{"formula": "Rb2PtC4N4", "sg": "C2/c", "xc": "HSE06", "length of lattice vector a [Å]": 7.751, "cell length b [Å]": 11.14, "c-axis length [Å]": 11.29}
{"formula": "bismuth selenobromide", "sg": "P6_3mc", "case": "isolated sheet, 4-layer-thick film", "xc": "rev-vdW-DF2", "remark": "doubtful", "E_vac − E_VBM [eV]": 6.68}
{"formula": "K2Na2HgAs2", "sg": "R-3m", "case": "(11-20) surface, 8.0 Å thick layer", "xc": "HSE06", "γ_surf [J/m2]": 0.27}
{"formula": "C15 YbIr2", "case": "neutral Ir vacancy (VIr), periodic cell with 24 atoms", "xc": "r²SCAN", "electronic DOS in a window of about ±0.4 eV centered on the Fermi energy [states/eV per atom]": 0.801}
{"formula": "La2TeH4", "sg": "R-3m", "xc": "LDA", "remark": "doubtful: it includes the strain energy of another functional's geometry", "ΔE_f [eV atom⁻¹]": -1.00}
{"formula": "pyrite-type GeN2", "case": "(001) surface, 7.0 Å thick layer", "xc": "revTPSS", "calculated direct gap E_g,dir [eV]": 1.803}
{"formula": "ZrTaC2", "sg": "Pmmn", "case": "(010) surface, 6.8 Å film", "xc": "PBEsol", "γ_surf [J/m2]": 1.70}
{"formula": "Sc2NiGa", "sg": "P4/mmm", "xc": "PBEsol", "Debye temperature from elastic constants [K]": 376.1}